Within the free ion's multiplets, Nd$_{2}$Ti$_{3}$O$_{9}$ (C2/m) is found to have a 300 K effective moment of the f-block ion in the free-ion limit of 3.7 Bohr magnetons.
Within the free ion's multiplets, RbSmTe2 (R-3m) is found to have a 300 K effective moment of the f-block ion in the free-ion limit of 1.6 Bohr magnetons.